Simulation summary

crystal & space group & case & theory & remark & result \\
\hline
AlNi$_{2}$Ti & I4/mmm & - & r2SCAN meta-GGA & - & DOS near E$_{F}$ (about ±0.4 eV) 0.740 states/eV per atom \\
MoPt$_{8}$W & P4/m & - & HSE03 & - & DOS near E$_{F}$ (about ±0.4 eV) 0.687 states/eV per atom; frequency of the highest optical mode at Γ in the computed cell 190.6 cm^-1; mixing enthalpy with respect to I4/m MoPt$_{4}$ and I4/m WPt$_{4}$ 0.075 meV atom⁻¹ \\
Pd2Ni4ZnCd5 & I4/mmm & - & HSE06 hybrid DFT & - & DOS near E$_{F}$ (about ±0.4 eV) 0.279 states/eV per atom \\
AgAu$_{4}$Ba$_{2}$Cd$_{2}$Zn & C222 & - & DFT (PBEsol) & - & DOS near E$_{F}$ (about ±0.4 eV) 0.416 states/eV per atom; Voigt–Reuss–Hill shear modulus 13.45 GPa; polycrystalline Young's modulus (Hill) 37.70 GPa; frequency of the highest optical mode at Γ in the computed cell 146.5 cm^-1; VRH Poisson's ratio 0.402; v$_{L}$ (polycrystal) 2.831 km s⁻¹ \\
Ca2CuAuGa & Cm & - & r²SCAN-L & - & DOS near E$_{F}$ (about ±0.4 eV) 0.486 states/eV per atom \\
Cd$_{3}$Cl$_{4}$HgTl$_{4}$ & I-42m & +2.4% biaxial strain in the (001) plane, other dimensions held & DFT (PBEsol) & doubtful & DOS near E$_{F}$ (about ±0.4 eV) 0.094 states/eV per atom \\
MoNi$_{6}$Ru$_{3}$W$_{2}$ & C2/m & - & DFT (PBEsol) & - & DOS near E$_{F}$ (about ±0.4 eV) 0.817 states/eV per atom; Voigt–Reuss–Hill shear modulus 135.2 GPa; polycrystalline Young's modulus (Hill) 350.9 GPa; frequency of the highest optical mode at Γ in the computed cell 259.5 cm^-1; mixing enthalpy with respect to P4/mmm WRuNi$_{2}$ and P4/mmm MoRuNi$_{2}$ -0.676 meV atom⁻¹; VRH Poisson's ratio 0.297 \\
Y6Pd2LiHg3 & I4mm & - & HISS & - & DOS near E$_{F}$ (about ±0.4 eV) 0.483 states/eV per atom \\